Calculated properties

magnesium hafnium nitride MgHf3N4 (space group Pm-3m)
functional: r2SCAN meta-GGA
density of states within about 0.2 eV of the Fermi energy: 0.147 states/eV per atom
G_Hill: 187.8 GPa
VRH Young's modulus: 453.9 GPa
elastic constant C11: 535.2 GPa
elastic constant C12: 121.6 GPa
elastic constant C44: 176.1 GPa

TiSTe (space group P3m1)
functional: TASK
density of states within about 0.2 eV of the Fermi energy: 0.325 states/eV per atom

Pt-Rh-Al compound Pt2RhAl3 (space group P4/mmm)
functional: WC
density of states within about 0.2 eV of the Fermi energy: 0.404 states/eV per atom

Y4SeO2 (space group R-3m), (11-20)-plane biaxial strain: +1%
functional: r2SCAN meta-GGA
density of states within about 0.2 eV of the Fermi energy: 0.434 states/eV per atom
energy relative to the unstrained structure: 2.220 meV/atom
average of the two in-plane principal stresses (tension taken as positive): 1.777 GPa

Pd-Ag compound Pd7Ag (space group Fm-3m)
functional: DFT-LDA
density of states within about 0.2 eV of the Fermi energy: 1.597 states/eV per atom
G_Hill: 59.84 GPa
VRH Young's modulus: 164.6 GPa
elastic constant C11: 262.4 GPa
elastic constant C12: 199.2 GPa
elastic constant C44: 91.61 GPa

LaFeSi (space group P4/nmm), +1.5% biaxial strain in the (100) plane
functional: GGA-PBEsol
density of states within about 0.2 eV of the Fermi energy: 0.920 states/eV per atom
energy relative to the unstrained structure: 3.428 meV/atom
average of the two in-plane principal stresses (tension taken as positive): 1.839 GPa

HfN (space group P63/mmc)
functional: MS-PBEl
density of states within about 0.2 eV of the Fermi energy: 0.253 states/eV per atom

hafnium zirconium nickel antimonide Hf3Zr3NiSb2 (space group P-62m)
functional: HSE03+SOC
density of states within about 0.2 eV of the Fermi energy: 0.526 states/eV per atom

MnFeGe2 (space group P4/mmm)
functional: DFT-LDA
density of states within about 0.2 eV of the Fermi energy: 0.807 states/eV per atom
average Fermi velocity: 2.940 10⁵ m/s
spin polarization ratio near the Fermi energy: -28.35 %
maximum local spin moment: 0.603 μ_B

Zr-Co-Cu compound Zr3Co2Cu (space group P4/mmm)
functional: TM
density of states within about 0.2 eV of the Fermi energy: 1.023 states/eV per atom

TaWCo3Al3 (space group Pmm2)
functional: v2-sregTM
density of states within about 0.2 eV of the Fermi energy: 0.675 states/eV per atom
spin polarization ratio near the Fermi energy: -16.08 %
maximum local spin moment: 1.407 μ_B

aluminum molybdenum nitride AlMoN2 (space group P-3m1), keeping the CrMoN2 lattice
functional: r2SCAN meta-GGA
density of states within about 0.2 eV of the Fermi energy: 0.264 states/eV per atom
average Fermi velocity: 6.318 10⁵ m/s

Mo2GaC MAX phase, sheared by +6.75% between the [1-100] and [11-20] axes
functional: r2SCAN meta-GGA
density of states within about 0.2 eV of the Fermi energy: 0.556 states/eV per atom
energy relative to the unstrained structure: 19.18 meV/atom
shear stress σs: 6.849 GPa

Fe6CoAl (space group P4/mmm)
functional: WC
density of states within about 0.2 eV of the Fermi energy: 0.807 states/eV per atom
spin polarization ratio near the Fermi energy: -16.79 %
maximum local spin moment: 2.279 μ_B

Ni-Pt-Sn compound NiPtSn8 (space group C222)
functional: DFT-LDA
density of states within about 0.2 eV of the Fermi energy: 0.367 states/eV per atom

Pt5Au (space group P4/mmm)
functional: vdW-DF-C09
density of states within about 0.2 eV of the Fermi energy: 1.454 states/eV per atom